Computed values

1. adsorbed BCl3 on a bare monoclinic HfO2 (001) surface, coverage 0.95 per nm², reacted: split into BCl2 (on Hf and O) and Cl (on Hf), 1 B-Cl bond opened: ωB97M-V//r2SCAN+rVV10 (remark: not checked against measurements; the surface is metastable, as it has a lower form; other products may be lower) reactive adsorption energy from the gas (negative if exothermic) -4.79 eV
2. CF3 adsorbed on amorphous SiO2 with 4.1 OH per nm², coverage 0.69 per nm², reacted: split into CF2 (on O) and F (on Si), 1 C-F bond opened: r2SCAN+rVV10 (remark: this method missed its lab check; one small patch, and a learned potential made the glass; the surface is metastable, as it has a lower form; other products may be lower) reactive adsorption energy from the gas (negative if exothermic) -1.47 eV
3. AlMe2Cl adsorbed on bare Si(111), with adatoms and rest atoms (2×2), coverage 0.65 per nm², reacted: split into AlCH3Cl (on Si) and CH3 (on Si), 1 Al-C bond opened: ωB97M-V//r2SCAN+rVV10 (remark: the same calculation in r2SCAN+rVV10 missed its lab check; counts from the monomer, though the vapour can be largely dimers; other products may be lower) reactive adsorption energy from the gas (negative if exothermic) -2.90 eV
4. H2S adsorbed on bare α-Al2O3(1-102), coverage 0.82 per nm², reacted: split into SH (on Al) and H (on O), 1 S-H bond opened: ωB97M-V//r2SCAN+rVV10 (remark: not checked against measurements; other products may be lower) reactive adsorption energy from the gas (negative if exothermic) -1.35 eV